Calculated properties

r2SCAN+rVV10 predicts that a Cl atom (in ClF; bonded to F, and to O of the surface) of reacted ClF3 (split into ClF2 (on O and Zn) and F (on Zn)) on fluorinated wurtzite ZnO(10-10), with 11.9 F per nm² (coverage 0.75 per nm²) (remark: the surface is metastable, as it has a lower form; other products may be lower) has a bond length d(Cl-F) of 1.66 angstrom, a Cl–O(surf) bond length of 1.65 angstrom and a height above the topmost non-hydrogen atom of the adsorbate-free surface of -0.3 angstrom.